DFT results

crystal, symmetry, functional, bulk modulus [GPa], expt.
TaNb5Ga2N2, Amm2, GGA-PBEsol, 225, -
hexagonal AuTi₄C₂Sb, "P-6m2, hexagonal", GGA-PBEsol, 163, -
monoclinic SnZn₂Se₂S₂, "P2, monoclinic", PET-MAD-S 1.6 (machine-learned potential), 46, -
orthorhombic PbCo₃Ir₃Mn₃Si₂, "Imm2, orthorhombic", MACE-MPA-0 (machine-learned potential), 196, -
cubic W₂NbTa, "Fm-3m, cubic", PET-OMAD-S (machine-learned potential), 224, -
W2Ru4IrPt, Amm2, GGA-PBEsol, 350, -
monoclinic ZnLiKTe₂, "C2/m, monoclinic", GGA-PBEsol, 22, -
rhombohedral RuZn₄O₆, "R-3c, rhombohedral", SevenNet-l3i5 (machine-learned potential), 117, -
trigonal CuNiCo₂, "P3m1, trigonal", EAM (force field), 157, -
RhSbO4, P21/c, GGA-PBEsol, 189, -
tetragonal Zn₂Ni₃Ti, "P4/mmm, tetragonal", MACE-MPA-0 (machine-learned potential), 142, -
CdSiP2, I-42d, r²SCAN, 84, bulk modulus 97 GPa (chalcopyrite)
rhombohedral Ga₄Zr₈BC₃, "R-3m, rhombohedral", PET-OMAD-S (machine-learned potential), 119, -
orthorhombic Au₂PdHf, "Pmmn, orthorhombic", PET-OMat-S (machine-learned potential), 150, -
Ta2NbAl2, P4/mbm, GGA-PBEsol, 178, -
cubic WCr₄V₃, "Im-3m, cubic", MACE-MPA-0 (machine-learned potential), 287, -